Q: What does rev-vdW-DF2 give for HNEt2 adsorbed on bare Ir(111) (non-dissociative adsorption, θ = 0.98 nm⁻²)?
A: The closest bonding distance of adsorbate N to surface Ir is 2.21 Å.